{"compound": "monoclinic GaAl2As3", "space_group": "Cm", "method": "PBEsol", "energy relative to the Cm order with 39% unlike pairs [meV/atom]": 0.800}
{"compound": "monoclinic Cd3SeTe2", "space_group": "Cm", "method": "PET-OMAD-S (machine-learned potential)", "energy relative to the Cm order with 39% unlike pairs [meV/atom]": -0.896}
{"compound": "monoclinic ordered InSe0.5S0.5", "space_group": "Cm", "system": "Cm ordering, 67% unlike pairs", "method": "PET-OMat-S (machine-learned potential)", "remark": "doubtful: it includes the strain energy of another functional's geometry", "energy relative to the Cm order with 39% unlike pairs [meV/atom]": -1.669}
{"compound": "monoclinic ordered In0.5Ga0.5Sb", "space_group": "Cm", "system": "Cm ordering, 56% unlike pairs", "method": "PET-OMat-S (machine-learned potential)", "energy relative to the Cm order with 39% unlike pairs [meV/atom]": -1.791}
{"compound": "monoclinic GaAl2N3", "space_group": "Cm", "system": "Cm ordering, 44% unlike pairs", "method": "PBE", "energy relative to the Cm order with 39% unlike pairs [meV/atom]": 0.821}
{"compound": "orthorhombic MgZn2O3", "space_group": "Imm2", "method": "PBE", "energy relative to the Cm order with 39% unlike pairs [meV/atom]": -3.016}